Sc3S (Cmcm) | r2SCAN | C11: 165 GPa | C12: 43.1 GPa | C13: 48.1 GPa | C22: 117 GPa | C23: 40.4 GPa | C33: 133 GPa
Ca3Zn9Al2 (Immm) | r2SCAN | C11: 135 GPa | C12: 59.9 GPa | C13: 20.9 GPa | C22: 71.5 GPa | C23: 45.5 GPa | C33: 124 GPa
Bi2FeInO6 (R3) | r2SCAN+U | C15: 7.0 GPa
Ba2GaTaO6 (Fm-3m) | r2SCAN | C11: 255 GPa | C12: 131 GPa | C44: 122 GPa
CoOF3 (C2/m) | r2SCAN+U+rVV10 | C11: 144 GPa | C12: 91.5 GPa | C13: 7.5 GPa | C22: 154 GPa | C23: 13.1 GPa | C33: 36.2 GPa
KTaSiS5 (P-1) | r2SCAN | C44: 19.5 GPa | C55: 12.3 GPa | C66: 6.9 GPa | C14: -3.5 GPa | C15: 1.7 GPa | C16: -0.1 GPa
ZrCu4Si2 (P42/mnm) | r2SCAN | C11: 218 GPa | C12: 134 GPa | C13: 115 GPa | C33: 256 GPa | C44: 86.8 GPa | C66: 86.4 GPa
Nb5VIr2 (P-4m2) | r2SCAN | C11: 449 GPa | C12: 128 GPa | C13: 128 GPa | C33: 448 GPa | C44: 86.8 GPa | C66: 87.7 GPa
half-Heusler HoPdBi | r2SCAN | C11: 142 GPa | C12: 63.1 GPa | C44: 45.2 GPa
Ti3Zn5 (Cmmm) | r2SCAN | C44: 74.6 GPa | C55: 77.8 GPa | C66: 89.0 GPa
WCoB (Pnma) | r2SCAN | C44: 257 GPa | C55: 209 GPa | C66: 256 GPa
β-IrSn4 | r2SCAN | C11: 145 GPa | C12: 49.0 GPa | C13: 59.1 GPa | C33: 122 GPa | C44: 46.9 GPa | C66: 50.6 GPa